SnPb2S3 (space group Immm), +1.5% biaxial strain in the (001) plane
functional: PBE
remark: without LO-TO splitting
highest Γ-point phonon frequency: 198 cm⁻¹

Janus SnSSe (space group P3m1)
functional: PBE+D3(BJ)
harmonic mean of the directional hole effective masses: 0.693 m_e
Hill-averaged shear modulus GH: 21.66 GPa
modulus of elasticity (Hill average): 54.01 GPa
elastic stiffness coefficient c11: 114.5 GPa
elastic stiffness coefficient c12: 30.94 GPa